Relaxed structures from a DFT study of one impact of a neutral 15 eV Ar atom on bare Ge(100), with buckled dimers (p(2×2)); incident along the normal, aimed at a point 0.1 Å from the middle of the widest gap between the top atoms, on a line that passes 1.88 Å from Ge 1.6 Å below the top and 0.26 Å from Ge 3.0 Å below the top

They can include metastable forms, forms that only their symmetry keeps from distorting, and reference structures, such as a clean host or a free molecule. Many lattices were held, and may come from another functional. Learned potentials proposed many of the starting structures, and made any amorphous part.

A slab after an impact (112 Ge and 32 H atoms), relaxed in r2SCAN with the first 64 atoms held:
144
Lattice="11.3135 11.3135 0 -11.3135 11.3135 0 0 0 23.7" pbc="T T F"
H -0.855 1.992 2
H 0.855 3.665 2
H -3.683 4.815 2.007
H 1.992 4.802 2
H -1.974 6.498 2.007
H 3.665 6.511 2
H -6.511 7.648 2
H -0.842 7.63 2.007
H 4.802 7.649 2
H -4.802 9.322 2
H 0.842 9.34 2.007
H 6.511 9.322 2
H -9.34 10.472 2.007
H -3.665 10.459 2
H 1.974 10.472 2.007
H 7.648 10.459 2
H -7.63 12.155 2.007
H -1.992 12.168 2
H 3.683 12.155 2.007
H 9.322 12.168 2
H -6.499 13.287 2.007
H -0.855 13.305 2
H 4.815 13.287 2.007
H -4.815 14.997 2.007
H 0.855 14.978 2
H 6.499 14.997 2.007
H -3.683 16.128 2.007
H 1.992 16.115 2
H -1.974 17.812 2.007
H 3.665 17.825 2
H -0.842 18.944 2.007
H 0.842 20.653 2.007
Ge 0 2.828 2.938
Ge -2.828 5.657 2.938
Ge 2.828 5.657 2.938
Ge -5.657 8.485 2.938
Ge 0 8.485 2.938
Ge 5.657 8.485 2.938
Ge -8.485 11.313 2.938
Ge -2.828 11.313 2.938
Ge 2.828 11.313 2.938
Ge 8.485 11.313 2.938
Ge -5.657 14.142 2.938
Ge 0 14.142 2.938
Ge 5.657 14.142 2.938
Ge -2.828 16.97 2.938
Ge 2.828 16.97 2.938
Ge 0 19.799 2.938
Ge 1.414 1.414 4.353
Ge -1.414 4.243 4.353
Ge 4.243 4.243 4.353
Ge -4.243 7.071 4.353
Ge 1.414 7.071 4.353
Ge 7.071 7.071 4.353
Ge -7.071 9.899 4.353
Ge -1.414 9.899 4.353
Ge 4.243 9.899 4.353
Ge 9.899 9.899 4.353
Ge -4.243 12.728 4.353
Ge 1.414 12.728 4.353
Ge 7.071 12.728 4.353
Ge -1.414 15.556 4.353
Ge 4.243 15.556 4.353
Ge 1.414 18.384 4.353
Ge 0 0.013 5.752
Ge -2.782 2.786 5.757
Ge 2.791 2.87 5.752
Ge -0.004 5.645 5.766
Ge 5.651 5.677 5.75
Ge -8.432 8.45 5.751
Ge 2.874 8.445 5.757
Ge -2.875 8.525 5.755
Ge 8.447 8.525 5.753
Ge -5.649 11.304 5.752
Ge -0.015 11.31 5.765
Ge 5.652 11.3 5.766
Ge -2.777 14.109 5.751
Ge 2.781 14.183 5.757
Ge 0.008 16.958 5.752
Ge 5.644 16.962 5.766
Ge -1.541 7.008 7.08
Ge 1.35 9.773 7.078
Ge -9.86 9.886 7.068
Ge -7.095 12.747 7.073
Ge 4.115 12.664 7.079
Ge 7.008 15.424 7.08
Ge -4.203 15.555 7.062
Ge -1.443 18.396 7.072
Ge -1.362 1.414 7.248
Ge 1.425 4.287 7.249
Ge -7.028 7.071 7.255
Ge 4.293 7.076 7.252
Ge -4.241 9.945 7.251
Ge 7.081 9.943 7.251
Ge -1.371 12.733 7.254
Ge 1.414 15.601 7.253
Ge -5.635 14.146 8.405
Ge 0.02 19.783 8.408
Ge -2.939 5.552 8.488
Ge -0.092 8.364 8.491
Ge 2.71 11.218 8.489
Ge -8.478 11.313 8.484
Ge 5.567 14.014 8.492
Ge -2.831 16.978 8.493
Ge 0.043 2.859 8.7
Ge 2.882 5.678 8.703
Ge -5.623 8.506 8.706
Ge 5.691 8.524 8.706
Ge -2.802 11.338 8.697
Ge 8.541 11.331 8.701
Ge 0.021 14.177 8.715
Ge 2.861 16.988 8.702
Ge -1.463 4.319 10.002
Ge -1.326 9.84 10.002
Ge 4.182 9.984 10.002
Ge -4.265 12.85 9.995
Ge -6.951 15.484 9.987
Ge 4.34 15.491 10.003
Ge 1.391 18.494 10.006
Ge -1.297 21.131 9.98
Ge -4.017 7.216 10.092
Ge 1.581 7.279 10.087
Ge -7.223 9.825 10.077
Ge -9.671 12.87 10.088
Ge 1.633 12.885 10.094
Ge 7.237 12.925 10.09
Ge -1.578 15.495 10.085
Ge -4.024 18.529 10.095
Ge -4.819 5.054 10.766
Ge -0.577 6.469 10.762
Ge -10.478 10.693 10.789
Ge 0.823 10.725 10.763
Ge -6.395 11.991 10.799
Ge 5.077 12.124 10.769
Ge -4.827 16.356 10.829
Ge -0.741 17.652 10.843
Ge -3.14 3.363 11.646
Ge -2.258 8.15 11.644
Ge 2.503 9.036 11.648
Ge -7.932 13.812 11.643
Ge 3.4 13.808 11.648
Ge 2.369 20.184 11.64
Ge -3.288 14.522 11.654
Ge -2.29 19.483 11.653
